First-principles data

Crystal	Symmetry	Case	Method	Electronic band gap from the Hammer–Hansen–Nørskov (RPBE) functional [eV]
Zr21Si6C6N22	P-3m1	compare: mixture	RPBE	0.00